Computed values

ωB97M-V with measured sublimation enthalpies gives the reaction Ru(EtCp)2(g) + 28 H2O(g) → Ru(s) + 14 CO2(g) + 37 H2(g) (remark: this method missed its lab check) an enthalpy of reaction at 298 K of 12.63 eV. ωB97M-V with measured sublimation enthalpies gives the reaction WF6(g) + 3/2 SiH3CH3(g) → W(s) + 3/2 SiF4(g) + 9/4 H2(g) + 3/2 CH3(g) (remark: this method missed its lab check) an enthalpy of reaction at 298 K of -3.07 eV. CCSD(T) with measured sublimation enthalpies and rev-vdW-DF2's formation energy of the solid predicts that the reaction MoI4(g) + Si3H8(g) → MoSi2(s) + SiI4(g) + 4 H2(g) has an enthalpy of reaction at 298 K of -4.74 eV. ωB97M-V with measured sublimation enthalpies and rev-vdW-DF2's formation energy of the solid gives the reaction 7/3 Al(CH3CH(CH2)CH3)3(g) + 1/3 [CuI]3(g) → CuAl2(s) + 1/3 AlI3(g) + 7 CH3C(CH2)CH3(g) + 7/2 H2(g) (remark: this method missed its lab check) an enthalpy of reaction at 298 K of 3.76 eV. ωB97M-V with measured sublimation enthalpies and rev-vdW-DF2's formation energy of the solid predicts that the reaction 3 Rh(CH2CHCH2)3(g) + 2 Si2H6(g) → Rh3Si4(s) + 9 CH3CHCH2(g) + 3/2 H2(g) (remark: this method missed its lab check) has an enthalpy of reaction at 298 K of -13.50 eV. CCSD(T) with measured sublimation enthalpies gives the reaction MoH2(EtCp)2(g) + 4 H2(g) → Mo(s) + 7 C2H4(g) an enthalpy of reaction at 298 K of 2.12 eV. ωB97M(2) with measured sublimation enthalpies and rev-vdW-DF2's formation energy of the solid gives the reaction 11 Al(C2H5)3(g) + RuF5(g) → RuAl6(s) + 5 Al(C2H5)2F(g) + 23/2 C2H4(g) + 23/2 C2H6(g) (remark: the same calculation in ωB97M-V missed its lab check) an enthalpy of reaction at 298 K of -13.01 eV. CCSD(T) with measured sublimation enthalpies and rev-vdW-DF2's formation energy of the solid gives the overall reaction Ni(CH2CHCH2)2(g) + (2/3) Si3H8(g) = NiSi2(s) + 3 C2H2(g) + (14/3) H2(g) an enthalpy of reaction at 298 K of 3.58 eV. CCSD(T) with measured sublimation enthalpies predicts that the reaction Rh(C2H4)2Cp(g) + 9 HCOOH(g) → Rh(s) + 18 CO(g) + 31/2 H2(g) has an enthalpy of reaction at 298 K of 11.97 eV. ωB97M-V with measured sublimation enthalpies and rev-vdW-DF2's formation energy of the solid predicts that the reaction Co(acac)2(g) + 2 SiH4(g) → CoSi2(s) + 2 CH3CCH(g) + C2H4(g) + 2 CO(g) + 3 H2(g) + 2 H2O(g) (acac: acetylacetonate) (remark: this method missed its lab check) has an enthalpy of reaction at 298 K of 3.39 eV. ωB97M(2) with measured sublimation enthalpies and rev-vdW-DF2's formation energy of the solid predicts that the reaction Pt(PF3)4(g) + SiH4(g) → PtSi(s) + 4 PF3(g) + 2 H2(g) (remark: the same calculation in ωB97M-V missed its lab check) has an enthalpy of reaction at 298 K of 0.43 eV. ωB97M-V with measured sublimation enthalpies and rev-vdW-DF2's formation energy of the solid predicts that the reaction RhCp(CO)2(g) + 2 AlH3(N(CH3)3)(g) → RhAl(s) + AlCp(g) + 2 N(CH3)3(g) + 2 CO(g) + 3 H2(g) (remark: this method missed its lab check) has an enthalpy of reaction at 298 K of -0.97 eV. ωB97M-V with measured sublimation enthalpies and rev-vdW-DF2's formation energy of the solid predicts that the reaction 3 Mo(C6H6)2(g) + SiH3N(CH3)2(g) → Mo3Si(s) + 6 C6H6(g) + CH3NCH2(g) + 2 H2(g) (remark: this method missed its lab check) has an enthalpy of reaction at 298 K of -6.46 eV. ωB97M-V with measured sublimation enthalpies predicts that the reaction 2 Al(CH3CH(CH2)CH3)3(g) + Ni(Me-amd)2(g) → Ni(s) + 2 Al(CH3CH(CH2)CH3)2(Me-amd)(g) + 2 CH3C(CH2)CH3(g) + H2(g) (Me-amd: N,N'-dimethylacetamidinate) (remark: this method missed its lab check) has an enthalpy of reaction at 298 K of -3.03 eV. ωB97M-V with measured sublimation enthalpies predicts that the reaction Ir(acac)3(g) + 9 HCOOH(g) → Ir(s) + 24 CO(g) + 39/2 H2(g) (acac: acetylacetonate) (remark: this method missed its lab check) has an enthalpy of reaction at 298 K of 20.17 eV. ωB97M(2) with measured sublimation enthalpies and rev-vdW-DF2's formation energy of the solid predicts that the reaction 4 [Al(N(CH3)2)3]2(g) + TaI5(g) → Al3Ta(s) + 5 Al(N(CH3)2)2I(g) + 7 HN(CH3)2(g) + 7 CH3NCH2(g) (remark: the same calculation in ωB97M-V missed its lab check) has an enthalpy of reaction at 298 K of 16.95 eV. ωB97M-V with measured sublimation enthalpies and rev-vdW-DF2's formation energy of the solid predicts that the reaction Ti(CH3)Cl3(g) + 7/2 SiH3N(CH3)2(g) → TiSi2(s) + 7/2 CH3NCH2(g) + 3/2 SiCl2(g) + 13/2 H2(g) + CH4(g) (remark: this method missed its lab check) has an enthalpy of reaction at 298 K of 4.87 eV. CCSD(T) with measured sublimation enthalpies and rev-vdW-DF2's formation energy of the solid gives the reaction NbF5(g) + Si2Cl6(g) + 11/2 H2(g) → NbSi2(s) + 6 HCl(g) + 5 HF(g) an enthalpy of reaction at 298 K of 6.05 eV. ωB97M(2) with measured sublimation enthalpies and rev-vdW-DF2's formation energy of the solid predicts that the reaction Ni(CH2CHCH2)Cp(g) + SiH3N(CH3)2(g) → NiSi(s) + 8/5 CpH(g) + CH3NCH2(g) + 11/5 H2(g) (remark: the same calculation in ωB97M-V missed its lab check) has an enthalpy of reaction at 298 K of 1.31 eV. CCSD(T) with measured sublimation enthalpies and rev-vdW-DF2's formation energy of the solid predicts that the reaction Ir(CH2CHCH2)3(g) + 3/2 Al(CH3)2Cl(g) → IrAl(s) + 1/2 AlCl3(g) + 3 CH3CHCH2(g) + 3/2 C2H2(g) + 3/2 H2(g) has an enthalpy of reaction at 298 K of 0.80 eV. ωB97M-V with measured sublimation enthalpies and rev-vdW-DF2's formation energy of the solid predicts that the reaction Ti(N(CH3)2)4(g) + 3/2 [Al(N(CH3)2)3]2(g) → Al3Ti(s) + 13 CH3NCH2(g) + 13/2 H2(g) (remark: this method missed its lab check) has an enthalpy of reaction at 298 K of 19.71 eV. ωB97M-V with measured sublimation enthalpies and rev-vdW-DF2's formation energy of the solid predicts that the reaction Co(Me-amd)2(g) + 3/2 Al(CH3)2Cl(g) → CoAl(s) + 1/2 AlCl3(g) + 2 CH3CN(g) + 5/2 C2H2(g) + 2 HCN(g) + 7 H2(g) (Me-amd: N,N'-dimethylacetamidinate) (remark: this method missed its lab check) has an enthalpy of reaction at 298 K of 9.15 eV. ωB97M-V with measured sublimation enthalpies and rev-vdW-DF2's formation energy of the solid gives the reaction 3 Ir(acac)3(g) + 10 SiH2I2(g) → Ir3Si5(s) + 5 SiI4(g) + 9/2 CH3CHCH2(g) + 9 CH2CO(g) + 9/2 C2H4(g) + 9/2 CO2(g) + 10 H2(g) (acac: acetylacetonate) (remark: this method missed its lab check) an enthalpy of reaction at 298 K of 8.29 eV. ωB97M-V with measured sublimation enthalpies and rev-vdW-DF2's formation energy of the solid predicts that the reaction 9 Cu(dmap)2(g) + 22 Al(CH3)3(g) → Cu9Al4(s) + 18 Al(dmap)(CH3)2(g) + 30 CH3(g) (dmap: 1-dimethylamino-2-propoxide) (remark: this method missed its lab check) has an enthalpy of reaction at 298 K of 6.44 eV.